First-principles data

F-terminated m-HfO$_2$(-111) (18.3 F nm⁻²), surface Hf atom (bonded to 3 O and 4 F, and to N of the adsorbate; 2.1 Å below the adsorbate-free surface's top heavy atom) beside intact adsorbed pyridine, adsorption density 0.76 nm⁻² by r²SCAN ΔSCF on r²SCAN+rVV10 geometries (remark: its lab check passed, but had no case like this; the surface is metastable, as it has a lower form; a bond of the surface opens; less sure for a transition metal in a compound) -> core-level Hf 4f7/2 binding-energy shift (relative to the substrate's own line) 0.88 eV, initial-state part of the Hf 4f7/2 shift (relative to the substrate's own line) 0.71 eV, final-state (screening) part of the Hf 4f7/2 shift (relative to the substrate's own line) 0.17 eV
hydroxylated α-cristobalite SiO$_2$(101) (single silanols, 4.9 OH/nm²), Hf atom (in H5HfO3Si; bonded to 3 O, and to 2 O of the surface) of the adsorbed product of the step Hf-O-H* + SiH3(NiPr2) → Hf-O-SiH3* + HNiPr2 (earlier: HfCl4 binds at O-H and loses Cl as HCl, then H2O replaces the grafted group's Cl with OH, releasing HCl (three times)), adsorption density 0.61 nm⁻² by r²SCAN ΔSCF on r²SCAN+rVV10 geometries (remark: not checked against measurements; the product may have lower forms; less sure for a transition metal in a compound) -> core-level Hf 4f7/2 binding-energy shift (relative to Hf bonded to 4 Cl in gaseous HfCl4) -1.49 eV, initial-state part of the Hf 4f7/2 shift (relative to Hf bonded to 4 Cl in gaseous HfCl4) -1.26 eV, final-state (screening) part of the Hf 4f7/2 shift (relative to Hf bonded to 4 Cl in gaseous HfCl4) -0.23 eV